Calculated properties

Crystal, Space group, System, Functional, Remark, Result
AgTa3, Pm-3n, -, HSE, -, formation energy 0.3 eV per atom
Sn2NiMgO6, R3, -, MS0, -, net magnetic moment 0.2 μB per atom
AlPtCo5W, Amm2, -, EAM (force field), -, volume 13 Å³ per atom
Mg4RuAg3, P4/mmm, -, GGA-PBEsol, -, formation energy -0.1 eV per atom
CaPt6B2, P6/mmm, at 4.5 GPa, r²SCAN, -, computed band gap 0.0 eV
PdYAs2, P4/nmm, -, GGA-PBEsol, -, density of states within about 0.2 eV of the Fermi level 0.729 states/eV per atom; shear modulus (Hill average) 43.05 GPa; Young's modulus (Hill average) 112.5 GPa; elastic constant C11 151.1 GPa; elastic constant C12 70.06 GPa; elastic constant C13 71.53 GPa
InAl7As8, Pmm2, -, SCAN, doubtful, mean electron effective mass 0.34 electron masses
TaHfSeTe3, Pm, -, EV93, -, computed band gap 0.0 eV